Computed values

monoclinic ZrO2 (P21/c), Se on O's site, charge -1, spin 1/2, on the O site with 3 Zr at a mean 2.09 Å, about C1 symmetry, nucleus: Zr with 7 O at 2.04 to 2.34 Å and 1 Se at 3.42 Å, 4.03 Å from the atom with the most spin | r2SCAN on HSE06 geometries (remark: hardly checked against measurements for such a metal; much of the isotropic part may be the PAW potential's error; the isotropic part is numerically unsure by about 3 MHz; the orbital term is left out, and may be large; the isotropic part lacks core polarization; in a test radical the isotropic part was over 25% off the all-electron value) | isotropic ⁹¹Zr HFCC 3.21 MHz
ordered Hf$_{0.5}$Zr$_{0.5}$O$_{2}$ (Pc), Ag$_\text{Hf}$, polar orthorhombic phase, Hf and Zr in alternate (001) planes, charge -2, spin 1/2, about C1 symmetry, nucleus: Zr with 7 O at 2.05 to 2.24 Å, 3.44 Å from the atom with the most spin | r2SCAN on HSE06 geometries (remark: hardly checked against measurements for such a metal; the isotropic part is numerically unsure by about 3 MHz; the isotropic part lacks core polarization; in a test radical the isotropic part was over 25% off the all-electron value) | isotropic ⁹¹Zr HFCC 2.99 MHz